| compound | space group | theory | result |
|---|---|---|---|
| RhPdSb4 | P2_1/c | r²SCAN | imaginary part of the interband dielectric function at 3 eV 19; imaginary part of the interband dielectric function at 5 eV 7.2 |
| CaCu2Zn2 | I4/mmm | r²SCAN | mean Ca Bader volume 14.1 Å³; mean Cu Bader volume 18.0 Å³; mean Zn Bader volume 18.4 Å³ |
| Ag2Cd(CO3)2 | R-3 | r²SCAN | closest C–O contact distance 1.29 Å; closest Cd–O contact distance 2.29 Å; closest Ag–O contact distance 2.38 Å |
| Ce2BiSbSe2 | P-4m2 | r2SCAN+rVV10 | volume 28 Å³/atom |
| Tl2SnS3 | C2/m | r2SCAN+rVV10 shifted to the HSE06 gap | refractive index in the long-wavelength limit 2.76; ε_∞ 7.64; real refractive index (589 nm) 3.18; optical birefringence (λ → ∞) 0.106; birefringence at 589 nm 0.204; photon energy hν at the 1 per micron onset of direct absorption 1.67 eV |
| La5As2O10Cl | C2/m | r²SCAN | magnitude of the Cl quadrupole coupling constant 6.81 MHz; highest nuclear quadrupole resonance frequency of chlorine 3.91 MHz |
| BaSrAu2In2 | P-3m1 | r²SCAN | product of resistivity and electron mean free path along the least favourable axis 21.5 ×10⁻¹⁶ Ω m² |
| NpSeBr9 | P2_1/m | r2SCAN+rVV10 | energy above the convex hull 19 meV atom⁻¹; cohesive energy (E_coh) 2.68 eV atom⁻¹; theoretical density 4.69 g/cm^3; formation enthalpy with spin-orbit coupling -0.784 eV atom⁻¹ |
| CsKAuF6 | Cm | r2SCAN shifted to the HSE06 gap | refractive index in the long-wavelength limit 1.67; ε_∞ 2.80; real refractive index (589 nm) 1.72; optical birefringence (λ → ∞) 0.101; birefringence at 589 nm 0.149; photon energy hν at the 1 per micron onset of direct absorption 2.65 eV |
| Ag2CdSnSe2S2 | Fmm2 | r2SCAN+rVV10 | density-of-states mass of conduction electrons 0.085 m_0; effective DOS N_c (T = 300 K) 6.2e+17 cm^-3; E_CB2 − E_CB1 2.18 eV; valence-band hole effective mass 0.53 m_0; valence band DOS mass 1.1 m_0; 300 K effective density of valence-band states N_V 2.8e+19 cm^-3 |
| K3Ni(CO3)(PO4) | Pmmn | r2SCAN+U | potassium 3p occupation number per atom 6.0; centroid of the occupied K 3p PDOS (E_VBM = 0) -11.79 eV; nickel 3d occupation number per atom 8.2; centroid of the occupied Ni 3d PDOS (E_VBM = 0) -2.36 eV; carbon 2p occupation number per atom 1.4; centroid of the occupied C 2p PDOS (E_VBM = 0) -5.95 eV |
| PaRhSbH | P3m1 | r2SCAN shifted to the HSE06 gap + spin-orbit coupling | refractive index in the long-wavelength limit 5.53; ε_∞ 30.6; real refractive index (589 nm) 4.18; optical birefringence (λ → ∞) 0.441; birefringence at 589 nm 0.263; photon energy hν at the 1 per micron onset of direct absorption 0.63 eV |